DFT results

formula	space group	theory	calculated band gap E_g [eV]
rhombohedral Li3AuC4	R-3m	DD-r²SCANH with spin-orbit coupling	3.29
orthorhombic CaYFeTe4	Pmm2	HSE06	0.00
triclinic P4TeS4	P-1	r²SCAN+D4	1.15
orthorhombic Rb2CoO3	Cmcm	r²SCAN+rVV10	1.30
trigonal CaB2O3F2	P31m	PBE	6.53
Rb2HgSn	Cmcm	HSE06	0.51
orthorhombic LaThTe2Cl3	Cmcm	HSE06 with spin-orbit coupling	0.89
monoclinic Sr2BiScO6	P2_1/c	HSE06	3.70
hexagonal LaZnNS	P6_3mc	HSE06	3.00
tetragonal K2Co2W2O9	I4/mmm	r2SCAN	0.00
hexagonal NaEu3N	P6_3/mmc	r2SCAN	0.00
LiInCl2	I4/mcm	HSE06	0.80